{"formula": "a 4-atom Fe cluster on bare GaAs(110)", "case": "unreacted with the surface", "xc": "HSE06+D3(BJ)//r2SCAN+rVV10", "remark": "the same calculation in r2SCAN+rVV10 missed its lab check; an atom lies within the surface; the two forms lie at unlike depths, so it's no preference of shape; rests on an intact structure that is metastable against reacting with the surface; its magnetic state differs between methods; the flat form isn't level", "energy of the heaped or upright form less the flat-lying form [eV]": -0.56}